Formula & Symmetry & Case & Theory & Remark & Result \\
\hline
zinc oxide (ZnO) & - & Mn(Zn) defect, charge q = 0, 2S = 5, n_def = 1×10²⁰ cm⁻³, direction-averaged & r²SCAN + T-matrix and Boltzmann transport & this method missed its lab check; leaves out scattering by the defect's spin or reorientation & κL (300 K, defect mass perturbation only) 47.7 W/mK; LTC at room temperature with the defect modelled solely by changes in interatomic force constants 44.6 W/mK \\
α-Ga2O3 & R-3c & Mn on Ga's site, charge +1, 3 unpaired electrons, no free-carrier scattering, 1e20 defects/cm³, averaged over directions & PBEsol (partly with r²SCAN force constants) + T-matrix and Boltzmann transport & the same calculation in r2SCAN missed its lab check on dopants that give free carriers; leaves out scattering by the defect's spin or reorientation & κL (300 K, defect mass perturbation only) 15.2 W/mK \\
aluminum nitride (AlN) & - & Pt(Al) defect, q = +1, S = 2/2, without phonon–carrier scattering, n_def = 1×10²⁰ cm⁻³ & r²SCAN + T-matrix and Boltzmann transport & this method missed its lab check on dopants that give free carriers; the defect's scattering is probably a little low; leaves out scattering by the defect's spin or reorientation & κL (⊥ c, 300 K) 104 W/mK; lattice thermal conductivity along the c axis at room temperature 113 W/mK \\
3C-SiC & F-43m & Re on C's site, charge +1, 2 unpaired electrons, Re relaxed off the site, no free-carrier scattering, 1e20 defects/cm³ & PBEsol (partly with r²SCAN force constants) + T-matrix and Boltzmann transport & the same calculation in r2SCAN missed its lab check on dopants that give free carriers; the defect's scattering is probably a little low; leaves out scattering by the defect's spin or reorientation; from a small supercell, whose images affect the defect strongly & phonon thermal conductivity at room temperature with mean free paths limited to 20 nm by boundary scattering 25.4 W/mK; phonon thermal conductivity at room temperature with mean free paths limited to 100 nm by boundary scattering 47.7 W/mK; phonon thermal conductivity at room temperature with mean free paths limited to 1000 nm by boundary scattering 66.8 W/mK \\
wurtzite GaN & P63mc & Pb on Ga's site, charge -1, no free-carrier scattering, 1e20 defects/cm³, averaged over directions & HSE06 (partly with r²SCAN force constants) + T-matrix and Boltzmann transport & the same calculation in r2SCAN missed its lab check on dopants that give free carriers; the defect's scattering is probably a little low & phonon thermal conductivity at room temperature with mean free paths limited to 20 nm by boundary scattering 15.4 W/mK; phonon thermal conductivity at room temperature with mean free paths limited to 100 nm by boundary scattering 30.5 W/mK; phonon thermal conductivity at room temperature with mean free paths limited to 1000 nm by boundary scattering 46.6 W/mK \\
zinc selenide (ZnSe) & - & F(Se) defect, 1E20 defects/cm3 of charge +1, F relaxes away from the ideal site, phonon scattering by carriers not included & HSE06 (partly with r²SCAN force constants) + T-matrix and Boltzmann transport & the same calculation in r2SCAN missed its lab check on dopants that give free carriers & κL (300 K, defect mass perturbation only) 16.2 W/mK \\
indium gallium zinc oxide (ZnInGaO4) & R3m & Ba(In) defect, ordered cell, q = -1, no phonon-electron scattering, n_def = 1e20 cm⁻³, isotropic average & PBEsol (partly with r²SCAN force constants) + T-matrix and Boltzmann transport & the same calculation in r2SCAN missed its lab check on dopants that give free carriers; the defect's scattering is probably a little low; the real, disordered material conducts heat much less well & phonon thermal conductivity at room temperature with mean free paths limited to 20 nm by boundary scattering 4.86 W/mK; phonon thermal conductivity at room temperature with mean free paths limited to 100 nm by boundary scattering 8.12 W/mK; phonon thermal conductivity at room temperature with mean free paths limited to 1000 nm by boundary scattering 12.9 W/mK \\
diamond cubic Si & Fd-3m & W on Si's site, charge -1, 1 unpaired electron, no free-carrier scattering, 1e20 defects/cm³ & r²SCAN + T-matrix and Boltzmann transport & this method missed its lab check on dopants that give free carriers; leaves out scattering by the defect's spin or reorientation; sensitive to a small gap between the defect's levels & phonon thermal conductivity at room temperature with mean free paths limited to 20 nm by boundary scattering 12.6 W/mK; phonon thermal conductivity at room temperature with mean free paths limited to 100 nm by boundary scattering 22.6 W/mK; phonon thermal conductivity at room temperature with mean free paths limited to 1000 nm by boundary scattering 31.6 W/mK \\
zinc-blende AlP & F-43m & Fe on Al's site, neutral, 5 unpaired electrons & PBEsol (partly with r²SCAN force constants) + T-matrix and Boltzmann transport & the same calculation in r2SCAN missed its lab check; leaves out scattering by the defect's spin or reorientation & κph (T = 300 K, n_def = 1 × 10¹⁷ cm⁻³) 82.6 W/mK; lattice thermal conductivity at room temperature for a defect concentration of 1 × 10¹⁸ cm⁻³ 82.0 W/mK; lattice thermal conductivity at room temperature for a defect concentration of 1 × 10¹⁹ cm⁻³ 76.9 W/mK; lattice thermal conductivity (LTC) with 1 × 10^20 defects/cm^3 at room temperature 53.7 W/mK; 300 K lattice thermal conductivity at a defect density of 1E21 cm-3 23.7 W/mK \\
cubic boron arsenide & F-43m & Si(i) defect, neutral charge state & r²SCAN + T-matrix and Boltzmann transport & this method missed its lab check; rough, as it's largely extrapolated to long waves; its structure depends on the supercell's size & 300 K lattice thermal conductivity at a defect density of 1E21 cm-3 22.3 W/mK \\
alpha-alumina & - & Bi substitutional on Al, charge state +2, free-carrier scattering neglected, defect concentration 1 × 10²⁰ cm⁻³, directionally averaged & r²SCAN + T-matrix and Boltzmann transport & this method missed its lab check on dopants that give free carriers; the defect's scattering is probably a little low; may not be converged in the phonon mesh & phonon thermal conductivity at room temperature with mean free paths limited to 20 nm by boundary scattering 10.4 W/mK; phonon thermal conductivity at room temperature with mean free paths limited to 100 nm by boundary scattering 15.2 W/mK; phonon thermal conductivity at room temperature with mean free paths limited to 1000 nm by boundary scattering 20.6 W/mK \\
zinc telluride (ZnTe) & - & Ge(Te) defect, q = -2, without phonon-carrier scattering & HSE06 (partly with r²SCAN force constants) + T-matrix and Boltzmann transport & the same calculation in r2SCAN missed its lab check on dopants that give free carriers; the defect's scattering is probably a little low; the change in the bonds probably reaches beyond the atoms calculated & κph (T = 300 K, n_def = 1 × 10¹⁷ cm⁻³) 17.9 W/mK; lattice thermal conductivity at room temperature for a defect concentration of 1 × 10¹⁸ cm⁻³ 17.9 W/mK; lattice thermal conductivity at room temperature for a defect concentration of 1 × 10¹⁹ cm⁻³ 17.5 W/mK; lattice thermal conductivity (LTC) with 1 × 10^20 defects/cm^3 at room temperature 14.5 W/mK; 300 K lattice thermal conductivity at a defect density of 1E21 cm-3 7.26 W/mK \\
indium nitride (InN) & - & Zr(In) defect, charge state +1, free-carrier scattering neglected, defect concentration 1 × 10²⁰ cm⁻³, directionally averaged & HSE06 (partly with r²SCAN force constants) + T-matrix and Boltzmann transport & the same calculation in r2SCAN missed its lab check on dopants that give free carriers & κL (300 K, defect mass perturbation only) 116 W/mK \\
zinc-blende BP & F-43m & La on B's site, charge +1, 1 unpaired electron, La relaxed off the site, no free-carrier scattering, 1e20 defects/cm³ & HSE06 (partly with r²SCAN force constants) + T-matrix and Boltzmann transport & the same calculation in r2SCAN missed its lab check on dopants that give free carriers; leaves out scattering by the defect's spin or reorientation; rough, as its electronic state depends on the k-points & κL (300 K, defect mass perturbation only) 142 W/mK; LTC at room temperature with the defect modelled solely by changes in interatomic force constants 140 W/mK \\
gallium arsenide (GaAs) & - & Pt(Ga) defect, defect charge +1, concentration 1e20 cm⁻³, carrier-phonon scattering not included & r²SCAN + T-matrix and Boltzmann transport & this method missed its lab check on dopants that give free carriers; rough, as its electronic state depends on the k-points; rough, as its distortion may be an artifact of one k-point; sensitive to a small gap between the defect's levels & κL (300 K, defect mass perturbation only) 25.8 W/mK \\
zinc-blende GeSi & - & Rh(Ge) defect, ordered structure, neutral charge state with 1 unpaired electron, defect concentration 1×10²⁰ cm⁻³ & PBEsol (partly with r²SCAN force constants) + T-matrix and Boltzmann transport & the same calculation in r2SCAN missed its lab check; leaves out scattering by the defect's spin or reorientation; rough, as its electronic state depends on the k-points; the real, disordered material conducts heat much less well & κL (300 K, defect mass perturbation only) 88.2 W/mK; LTC at room temperature with the defect modelled solely by changes in interatomic force constants 33.4 W/mK \\
beta-silicon nitride & - & B(Si) defect, neutral spin-1/2 defects at 1×10²⁰ cm⁻³, direction-averaged & HSE06 (partly with r²SCAN force constants) + T-matrix and Boltzmann transport & the same calculation in r2SCAN missed its lab check; leaves out scattering by the defect's spin or reorientation; this method makes the pure crystal's conductivity far too high & phonon thermal conductivity at room temperature with mean free paths limited to 20 nm by boundary scattering 20.6 W/mK; phonon thermal conductivity at room temperature with mean free paths limited to 100 nm by boundary scattering 47.6 W/mK; phonon thermal conductivity at room temperature with mean free paths limited to 1000 nm by boundary scattering 98.5 W/mK \\
C & Fd-3m & Te on C's site, charge +1, 1 unpaired electron, no free-carrier scattering & HSE06 (partly with r²SCAN force constants) + T-matrix and Boltzmann transport & the same calculation in r2SCAN missed its lab check on dopants that give free carriers; leaves out scattering by the defect's spin or reorientation; rough, as it's largely extrapolated to long waves; from a small supercell, whose images affect the defect strongly & 300 K lattice thermal conductivity at a defect density of 1E21 cm-3 70.8 W/mK \\